Simulation summary

cubic silicon in Fd3̄m, #227, interstitial Ar at the perfect 60° dislocation, Burgers vector 1/2⟨110⟩, line along ⟨110⟩, glide plane (111), core structure: glide set, with a 5/7 ring and its core atoms paired along the line, one defect per 15.4 Å of line
functional: r²SCAN
dNN(Ar), bulk, q = 0: 2.55 Å
net charge on the argon atom from Löwdin population analysis, for the bulk defect with total charge 0: 0.30 e
relaxation volume in the bulk, charge state 0: 25.0 Å^3